Calculated properties

compound	space group	case	functional	remark	result
elementary step *Al(CH3)2 + *MoO2I2 → *Al(CH3)2I + *MoO2I on the Mo(321) surface	-	-	harmonic transition-state theory on RPBE//rev-vdW-DF2	the barrier may be too low, as DFT didn't follow the whole path; only an estimate, as no saddle converged	log10 of the forward rate constant in s⁻¹ (200 °C, per site at unit coverages) 5.3; log10 of the forward rate constant in s⁻¹ (300 °C, per site at unit coverages) 6.4; log10 of the forward rate constant in s⁻¹ (400 °C, per site at unit coverages) 7.3
a single Ru adatom on Co(0001) with Mo in a quarter of its top layer	-	-	RPBE	the same calculation in r2SCAN+rVV10 missed its lab check on metal adatoms; functionals disagree on its spin; the added element's arrangement is assumed	adsorption energy from the free atom (negative if bound) -4.648 eV
Mo2N(001) slab (β phase, Mo/N termination) with MoO2(HBr)(NH)Br adsorbed	-	-	rev-vdW-DF2	this method missed its lab check; some starts fell apart, so it may be short-lived	formation energy (against Mo(s), HBr(g), NH3(g), H2O(g) and H2(g)) -4.96 eV
HfF4(100)	-	reaction Hf* + PEt3(g) → Hf(PEt3)* at a top Hf atom (originally bonded to 6 F), 1.52 nm² cell	r2SCAN+rVV10	not checked against measurements	reaction energy of the ligand's uptake -2.05 eV
gas-phase reaction CH3CH(OH)CH2NCH2 → CH3CHOH + CH2NCH2	-	-	ωB97M(2)//PBE0-D3(BJ)	not checked against measurements	reaction enthalpy at 298 K 324.6 kJ/mol
amorphous InGaZnO4	-	O atom (bonded to 2 In, 1 Ga and 1 Zn; 2.73 Å from the defect) at an O vacancy holding one H (charge -1; as H on metal; the missing O was bonded to 1 In and 2 Zn; nearest metals Zn at 1.9 Å, In at 2.2 Å, Zn at 2.4 Å, Ga at 3.0 Å and Zn at 3.5 Å)	r2SCAN meta-GGA	not checked against measurements; a learned potential made the glass; metals trap two of the electrons, and in HSE06 such forms are almost never as stable as charge +1; without the cell's charged background, about 0.2 eV higher per unit of positive charge; with the core hole its sign may differ	initial-state O 1s binding-energy shift (relative to its element's mean in the defect-free film) 0.54 eV; initial-state O 1s binding-energy shift (relative to the same atom without the defect) 0.14 eV
adsorbed cyclic C(CHCH)CHCHCHCH on the CoAl(110) surface exposing both Al and Co	-	-	rev-vdW-DF2	-	net Bader charge on the adsorbate -1.48 e; work function change on adsorption (one adsorbate per 0.91 nm²) -0.77 eV; highest harmonic wavenumber of the adsorbate 3103 cm-1
gaseous NiF(acac)⁻	-	doublet, anion of: (acetylacetonato)fluoronickel	ωB97X-D3(BJ)	-	Hirshfeld charge on the Ni atom 0.00 e; Hirshfeld charge on the F atom -0.48 e; Hirshfeld charge on the acetylacetonato ligand -0.52 e; Hirshfeld spin population on the Ni atom 0.94; Hirshfeld spin population on the F atom 0.03; Hirshfeld spin population on the acetylacetonato ligand 0.02
ScAu4	I4/m, #87	r2SCAN structure	HSE06 hybrid DFT	-	product ρλ of resistivity and mean free path (constant mean free path, along a) 16.5 ×10⁻¹⁶ Ω m²; product ρλ of resistivity and mean free path (constant mean free path, along c) 16.6 ×10⁻¹⁶ Ω m²; product ρλ of resistivity and mean free path (constant mean free path, from the conductivity's mean over directions) 16.5 ×10⁻¹⁶ Ω m²
clean Si0.75Ge0.25(001)-(2×1) surface, pseudomorphically strained to Si (−1.0% strain)	-	reaction PH3(g) → PH2* + H* (dissociative adsorption) at the two atoms of one dimer (bare Ge and bare Ge), 2.36 nm² cell	rev-vdW-DF2//r2SCAN+rVV10	not checked against measurements; one random arrangement of the alloy; the adsorbed state is at another site	adsorption energy before reaction (negative if bound) -1.10 eV
gaseous TaMe⁺	-	cation of: methyltantalum	ωB97M-V//ωB97X-D3(BJ)	-	ground-state spin multiplicity 4
Si2ON2	Cmc2_1, #36	chromium interstitial defect (Cr_i)	r2SCAN with HSE06 band edges	a lower state may be missing	highest stable charge 2 e; lowest stable charge -3 e
CuAl2	I4/mcm, #140	substitutional iron on the aluminum site (Fe_Al)	RPBE	not checked against measurements	formation energy relative to that of Fe's most stable site (extreme Cu-rich limit, where a native defect costs no energy) 0.43 eV; formation energy relative to that of Fe's most stable site (extreme Al-rich limit, where a native defect costs no energy) 1.56 eV; formation energy relative to that of Fe's most stable site (chemical potentials midway between their two extremes) 0.99 eV
GaAs	P6_3mc, #186	[0001](10-10) slip, between atomic planes 2.31 Å apart	r2SCAN meta-GGA	-	slip vector length 6.589 Å
gaseous RuCpCl(CO)	-	name: carbonylchloro(cyclopentadienyl)ruthenium	ωB97X-D3(BJ)	-	Hirshfeld charge on the Ru atom 0.31 e; Hirshfeld charge on the cyclopentadienyl ligand 0.07 e; Hirshfeld charge on the Cl atom -0.34 e; Hirshfeld charge on the carbonyl ligand -0.04 e
amorphous In-Ga-Zn oxide (In:Ga:Zn = 3:1:2)	-	O atom (bonded to 2 In and 2 Zn; to 2 In and 1 Zn without the defect; 3.66 Å from the defect) at an O vacancy holding one H (charge +1; as H on metal; the missing O was bonded to 2 In and 2 Zn; nearest metals Zn at 1.8 Å, In at 2.1 Å, In at 2.5 Å, Zn at 2.6 Å and In at 3.1 Å)	r2SCAN meta-GGA	not checked against measurements; a learned potential made the glass; without the cell's charged background, about 0.2 eV higher per unit of positive charge; with the core hole its sign may differ	initial-state O 1s binding-energy shift (relative to its element's mean in the defect-free film) 0.20 eV; initial-state O 1s binding-energy shift (relative to the same atom without the defect) 0.30 eV
BN	F-43m, #216	substitutional chlorine on the nitrogen site (Cl_N), charge +1, 1 unpaired electron, no free-carrier scattering, 1e20 defects/cm³	HSE06 (partly with r2SCAN force constants) + T-matrix and Boltzmann transport	the same calculation in r2SCAN missed its lab check on dopants that give free carriers; the defect's scattering is probably a little low; leaves out scattering by the defect's spin or reorientation	mean phonon-defect scattering rate (3 THz) 0.14 ns⁻¹; mean phonon-defect scattering rate (4 THz) 0.49 ns⁻¹; mean phonon-defect scattering rate (6 THz) 3.4 ns⁻¹; mean phonon-defect scattering rate (8 THz) 21 ns⁻¹; mean phonon-defect scattering rate (12 THz) 230 ns⁻¹; mean phonon-defect scattering rate (16 THz) 140 ns⁻¹
gaseous GaCl3(thf)⁻	-	doublet, in loosely held pieces, anion of: trichloro(tetrahydrofuran)gallium	ωB97X-D3(BJ)	-	Hirshfeld charge on the Ga atom 0.17 e; Hirshfeld charge on each Cl atom -0.35 e; Hirshfeld spin population on the Ga atom 0.69; Hirshfeld spin population on each Cl atom 0.10
Si44N62H26 supercell representing amorphous SiN:H with 20 at% H	-	reaction Si-H + H2 → Si-H + H2 of one molecule with one Si-H bond, at one 1.45 Å bond picked as typical, with the attacked Si bonded to 1 H and 3 N, and the leaving H to 1 Si	r2SCAN+rVV10	the glass is a bond-switching model; an exchange, so it measures only a rearrangement of the glass	zero-point correction to the reaction energy (from the free gas and the empty glass, with the by-product removed to the gas) 0.00 eV
amorphous In-Ga-Zn oxide (In:Ga:Zn = 1:1:2)	-	In atom (bonded to 7 O at 2.12 to 2.52 Å), defect-free, quenched sample 5	HSE06 on r2SCAN geometries	such values missed their lab check, which had only other elements; a learned potential made the glass	quadrupole coupling C_Q of ¹¹⁵In -122 MHz
amorphous SiO2 with 4.1 OH per nm²	-	reaction [C4H10O3P]* + Mo(PhEt)2 → [C4H10O3P]Mo(PhEt)* + PhEt (Mo(PhEt)2 = bis(ethylbenzene)molybdenum) at a full inhibitor layer of butylphosphonic acid (bound by BuPO3H2 + OH* → PC4H10O3* + H2O; 3.4 per nm²), less one molecule per cell,, 1.45 nm² cell, gas at 10 Pa	transition-state theory on optB88-vdW//r2SCAN+rVV10	not checked against measurements; no saddle was found; one patch of a glass that a learned potential made; the products lie above the transition state; the slab has a lower form; with estimated vibrations	log10 of the net rate per site in s⁻¹, ignoring competing reactions (150 °C) -25.3; log10 of the net rate per site in s⁻¹, ignoring competing reactions (250 °C) -19.9; log10 of the net rate per site in s⁻¹, ignoring competing reactions (350 °C) -16.5
gaseous MoCp(OMe)2	-	name: (cyclopentadienyl)dimethoxomolybdenum	ωB97M-V//ωB97X-D3(BJ)	not checked against measurements	adiabatic ionization energy 5.75 eV; adiabatic electron affinity 0.74 eV; anion vertical detachment energy 1.08 eV
near-interface V_O, a-Al2O3 on bixbyite In2O3(001)	-	7.2 Å into the bixbyite In2O3 from interface 2, total charge 0, reaction: the O vacancy + H2 → 2 H on its cations	r2SCAN+rVV10	one path at one site in one model; an end point may not be fully relaxed; not checked against measurements	reverse barrier 1.27 eV
added fluorine atom in amorphous Ta36Si14N50	-	in one cell, at the highest saddle of the easiest endless path, with nearby atoms Si 1.88, Ta 2.07, Si 2.16 Å away, without zero-point energy	PBEsol on rescaled r2SCAN geometries	not checked against measurements; for H in metallic glasses such barriers are mostly above the measured ones; a learned potential made the glass	activation energy of permeation (per atom, from F2 gas) -1.64 eV; activation energy of diffusion 2.27 eV